bare (0001) face of beta-Si3N4, intact adsorbed SiHCl3, surface concentration Γ = 0.67 nm⁻² by r2SCAN on r2SCAN+rVV10 geometries (remark: the surface is metastable, as it has a lower form; at best metastable, as a reacted form is lower) → shift of the vacuum level by the adsorbate (relative to the adsorbate-free surface) -0.67 eV
chlorine-passivated Si(100)-2×1 surface with a single Cl on every dimer atom, reacted AlHMe2 (split into CH4AlCl (with Cl from the slab, on Cl) and CH3 (on Si)), surface concentration Γ = 0.85 nm⁻² by r2SCAN on r2SCAN+rVV10 geometries (remark: other products may be lower) → shift of the vacuum level by the adsorbate (relative to the adsorbate-free surface) 0.30 eV
(0001) face of hexagonal-phase La2O3 after hydroxylation, with OH at an areal density of 10.0 nm⁻², adsorbed product of the step O-AlMe(OiPr)* + H2O → O-Al(OH)(OiPr)* + CH4 (earlier: AlMe2(OiPr) monomer binds at O-H and loses Me as CH4), surface concentration Γ = 0.83 nm⁻² by r2SCAN on r2SCAN+rVV10 geometries (remark: one of several forms of this termination; the surface is metastable, as it has a lower form; the product may have lower forms) → shift of the vacuum level by the adsorbate (relative to the adsorbate-free surface) 0.19 eV
(010)-oriented β-Ga2O3 with a hydroxylated surface (terminal OH: 5.8 × 10¹⁴ cm⁻², bridging OH: 5.8 × 10¹⁴ cm⁻²), reacted MoF6 (split into F5MoO (with O from the slab, on Ga) and F (on Ga)), surface concentration Γ = 0.73 nm⁻² by r2SCAN on r2SCAN+rVV10 geometries (remark: other products may be lower) → shift of the vacuum level by the adsorbate (relative to the adsorbate-free surface) 0.98 eV
ZrO2(-111) (monoclinic, hydroxylated, bridging OH at 4.5 nm⁻²), adsorbed product of the step O-H* + Ta(NtBu)(NEt2)3 → O-Ta(NtBu)(NEt2)2* + HNEt2, surface concentration Γ = 0.75 nm⁻² by r2SCAN on r2SCAN+rVV10 geometries (remark: the product may have lower forms) → shift of the vacuum level by the adsorbate (relative to the adsorbate-free surface) -0.41 eV
hydroxylated α-Al2O3(0001), with 15.3 bridging OH per nm², intact adsorbed BuOH, coverage 0.73 per nm² by r2SCAN on r2SCAN+rVV10 geometries → shift of the vacuum level by the adsorbate (relative to the adsorbate-free surface) -0.01 eV
TiO2(101) (anatase, clean surface), intact adsorbed SiH3(NiPr2), surface concentration Γ = 0.86 nm⁻² by r2SCAN on r2SCAN+rVV10 geometries → shift of the vacuum level by the adsorbate (relative to the adsorbate-free surface) -0.65 eV
Si0.5Ge0.5(100)-p(2×2) (clean, asymmetric-dimer model), intact adsorbed RuCp2, surface concentration Γ = 0.82 nm⁻² by r2SCAN on r2SCAN+rVV10 geometries (remark: one random arrangement of the alloy; partly dissociated, with a bond stretched by over 18%) → shift of the vacuum level by the adsorbate (relative to the adsorbate-free surface) -1.38 eV
bare GaAs(110), reacted N2O (split into N2 (with no bond to the surface) and O (on Ga)), coverage 0.74 per nm² by r2SCAN on r2SCAN+rVV10 geometries (remark: other products may be lower) → shift of the vacuum level by the adsorbate (relative to the adsorbate-free surface) -0.07 eV
hydroxyl-covered monoclinic HfO2(-111) with OH densities of 2.3 nm⁻² (terminal) and 2.3 nm⁻² (bridging), adsorbed product of the step O-H* + SiH3(NSi2H6) → O-SiH3* + disilazane, surface concentration Γ = 0.76 nm⁻² by r2SCAN on r2SCAN+rVV10 geometries (remark: the product may have lower forms) → shift of the vacuum level by the adsorbate (relative to the adsorbate-free surface) 0.22 eV
low-cristobalite SiO2 (101) facet terminated by single silanols at 4.9/nm², adsorbed product of the step O-Sb(OEt)2* + H → O-Sb(OEt)* + EtOH (earlier: Sb(OEt)3 binds at O-H and loses OEt as EtOH), surface concentration Γ = 0.61 nm⁻² by r2SCAN on r2SCAN+rVV10 geometries (remark: the product may have lower forms) → shift of the vacuum level by the adsorbate (relative to the adsorbate-free surface) -0.06 eV
pristine MgO (100) facet, intact adsorbed Mo(CO)6, surface concentration Γ = 0.71 nm⁻² by r2SCAN on r2SCAN+rVV10 geometries (remark: a bond of the surface opens) → shift of the vacuum level by the adsorbate (relative to the adsorbate-free surface) 1.02 eV
clean bixbyite In2O3(111) surface, reacted H2O2 (split into HO2 (on In) and H (on O)), surface concentration Γ = 0.56 nm⁻² by r2SCAN on r2SCAN+rVV10 geometries (remark: other products may be lower) → shift of the vacuum level by the adsorbate (relative to the adsorbate-free surface) -0.35 eV